Task: estimate the r2SCAN on r2SCAN+rVV10 geometries result for γ-InSe (R3m) with Cd on 3.12% of the In sites (5.3×10²⁰ cm⁻³) (bulk layered crystal, periodic array of neutral dopants, site beside 3 Se and 1 In (in its layer's lower half, along z), at the undoped r2SCAN+rVV10 lattice, site symmetry 3m, no spin-orbit coupling) (remark: the same calculation in HSE06 missed its lab check; another form is close in energy, and other methods may prefer it).
Answer: rigid-band optical effective mass of the undoped host along the c axis at the same hole density 0.249 m₀ and optical effective mass perpendicular to the c axis of the undoped host in the rigid-band approximation at the same hole concentration 1.37 m₀

Q: What does harmonic transition-state theory on rev-vdW-DF2 give for the reaction CH2NH* → CH2* + NH* on Al/Ru-terminated RuAl(110) (remark: this method missed its lab check on barriers)?
A: The log10(k_1/s⁻¹), forward step, T = 200 °C is 1.3, the log10(k_1/s⁻¹), forward step, T = 300 °C is 3.4, the log10(k_1/s⁻¹), forward step, T = 400 °C is 5.0, the log10 of the reverse rate constant in s⁻¹ at 300 °C, per site at unit coverages is -1.0 and the log10 of the reactive sticking coefficient at 300 °C is 0.0.